First-principles data

Within r²SCAN, a Ga vacancy near the interface of amorphous SiO₂ on amorphous InGaZnO₄ (2.6 Å into the a-InGaZnO₄ from interface 1) (remark: one site in one model; shallow levels aren't counted; the defect moves or rebonds away from this site; includes a wider rearrangement of the stack) is found to have a stable charge state at the a-InGaZnO₄ VBM of 2 e and a thermodynamically stable charge state for EF at the a-InGaZnO₄ CBM of -3 e.